Simulation summary

| compound | space group | case | functional | density of states within about 0.2 eV of the Fermi level [states/eV per atom] |
|---|---|---|---|---|
| Au3Cu | I4/mmm | (100) surface, 7.9 Å film | r2SCAN | 0.306 |
| Ca$_3$LaGe$_2$(110) surface | Pmc2$_1$ | t$_{film}$ = 4.2 Å | vdW-DF2 | 0.762 |